- underdense amorphous InGaZnO₄ of density 5.53 g/cm³, O atom (neighbours In at 2.07 Å (which has 4 O), In at 2.13 Å (5 O), In at 2.13 Å (5 O); 2.58 Å from the defect) at an O vacancy with one H 3.2 Å away (charge 0; as H on metal; the missing O was bonded to 3 In and 1 Ga; the metals nearest to the vacant site are In at 1.9 Å, Zn at 2.1 Å, In at 2.3 Å, Ga at 3.0 Å and Ga at 3.5 Å): r2SCAN meta-GGA (remark: not checked against measurements; a learned potential made the glass; this form is never the stable one in HSE06) contact hyperfine parameter for O-17 -94.0 MHz, smallest-magnitude principal value of the ¹⁷O hyperfine tensor -83.0 MHz, oxygen-17 principal hyperfine parameter A of intermediate magnitude -84.0 MHz, ¹⁷O hyperfine tensor eigenvalue of greatest magnitude -115 MHz